The complex formed by Sc replacing Si and P replacing Si in 4H-carborundum [P6_3mc] (4H polytype, charge +1, spin 1/2, on the quasi-cubic site of Si and the quasi-cubic site of Si, about C1 symmetry, nucleus: Si with 4 C at 1.87 to 1.88 Å, 1.87 Å from the atom with the most spin) was studied in HSE06 (remark: the isotropic part lacks core polarization), where its weakest principal silicon-29 hyperfine coupling equals 25.3 MHz, its intermediate-magnitude principal value of the ²⁹Si hyperfine tensor equals 26.6 MHz and its ²⁹Si A-tensor eigenvalue of greatest magnitude equals 27.9 MHz.
Within HSE06, the complex formed by an In substitutional and an Au substitutional in diamond cubic elemental silicon (charge +1, spin 1/2, about Cs symmetry, nucleus: Si with 3 Si at 2.34 to 2.35 Å and 1 Au at 2.40 Å, with the most spin) (remark: the isotropic part lacks core polarization) is found to have a weakest principal silicon-29 hyperfine coupling of -26.4 MHz, an intermediate-magnitude principal value of the ²⁹Si hyperfine tensor of -27.0 MHz and a ²⁹Si A-tensor eigenvalue of greatest magnitude of -110 MHz.
Within HSE06, C on N's site next to Si on N's site in beta-Si3N4 [P63/m] (charge -1, spin 1/2, on the N site with 3 Si at a mean 1.73 Å and the N site with 3 Si at a mean 1.73 Å, about C1 symmetry, nucleus: Si with 1 C at 1.95 Å and 3 Si at 2.11 to 2.19 Å, part of the defect, 2.11 Å from the atom with the most spin) (remark: this charge is never the stable one; the isotropic part lacks core polarization) is found to have a weakest principal silicon-29 hyperfine coupling of -34.2 MHz, an intermediate-magnitude principal value of the ²⁹Si hyperfine tensor of -41.7 MHz and a ²⁹Si A-tensor eigenvalue of greatest magnitude of -64.4 MHz.